| crystal | symmetry | functional | remark | magnetic moment per atom [μB per atom] |
|---|---|---|---|---|
| Y₂CBr | I4₁/amd | r2SCAN meta-GGA | - | 0.0 |
| Cs2BaBr4 | Pbam | r2SCAN+rVV10 | - | 0.0 |
| ZrNCl | R3̄m | r2SCAN meta-GGA | - | 0.0 |
| GaLiTeO₅ | P1̄ | r2SCAN meta-GGA | - | 0.0 |
| Ca2CrRuO6 | R-3 | r2SCAN+U | - | 0.0 |
| Eu3BN2Cl3 | C2 | r2SCAN meta-GGA | - | 2.3 |
| KScS2 | R-3m | HSE06 hybrid DFT | - | 0.0 |
| CuBS2 | P21/c | DFT (PBE) | - | 0.0 |
| TlLaOSe | R-3m | r2SCAN meta-GGA | - | 0.0 |
| Cs2GdAlTe4 | I-42m | r2SCAN+rVV10 | the magnetic order is undecided | 0.9 |
| KAuBr4 | C2/c | r2SCAN+rVV10 | - | 0.0 |
| Mn₂BC | Cmcm | r2SCAN meta-GGA | - | 0.0 |
| KZnCrF6 | R-3m | r2SCAN+U | - | 0.0 |
| UNi₃O₆ | P1̄ | r2SCAN+rVV10 | - | 0.0 |
| ZrSb | P63/mmc | r2SCAN meta-GGA | - | 0.0 |
| Sn₄AuPt₃Rb | Cm | r2SCAN meta-GGA | - | 0.0 |
| BaI₂O₆ | Pa3̄ | HSEsol | - | 0.0 |
| KI₃ | I4̄m2 | DFT (PBE) | - | 0.0 |
| Ni₆Bi₂O₁₁ | P1̄ | r2SCAN+U | - | 0.0 |
| TlLiO | P4/nmm | rev-vdW-DF2 | - | 0.0 |
| Ti₃SbN | Pm3̄m | r2SCAN meta-GGA | - | 0.6 |
| Zr₂Cs₃Cl₉ | R3̄m | r2SCAN+rVV10 | the magnetic order is undecided | 0.1 |
| FeSBr | Pca2₁ | r2SCAN+rVV10 | - | 0.0 |
| RbH₂SI | Pmma | rev-vdW-DF2 | - | 0.0 |